monoclinic hafnium oxide, Cu_i defect, in its lowest form at each charge
functional: hybrid DFT (HSE06)
remark: the supercell may bias an open shell's anisotropy; not checked against measurements
ε(+2/+1) − E_VBM at ΔV/V = -1.5% (hydrostatic): 2.433 eV
ε(+2/+1) − E_VBM at ΔV/V = +1.5% (hydrostatic): 2.469 eV
CTL (+2/+1) referenced to the valence band edge, -2% in-plane biaxial strain on (001): 2.402 eV
CTL (+2/+1) referenced to the valence band edge, +2% in-plane biaxial strain on (001): 2.479 eV
(+2/+1) charge transition level above the VBM at -1% strain under uniaxial stress along [100]: 2.429 eV
(+2/+1) charge transition level above the VBM at +1% strain under uniaxial stress along [100]: 2.470 eV

H* on Si-precovered, Ni/Si-terminated NiSi(111) (13.0 Si*/nm²), 1.16 nm² cell
functional: RPBE//rev-vdW-DF2
remark: the same calculation in rev-vdW-DF2 missed its lab check on clean surfaces
formation energy relative to H2(g): -0.32 eV
ΔE_ads relative to the clean surface (positive = weaker adsorption): 0.21 eV